DFT results

ScPd5Si (P4/mmm), In substituting for Si, 1 in 4 | r2SCAN meta-GGA | lattice parameter along the a axis: 3.995 Å | c lattice constant: 6.976 Å | doped-site bond distance d$_{avg}$, averaged over the 8 nearest neighbours: 2.589 Å | change in average atomic volume: 2.904 %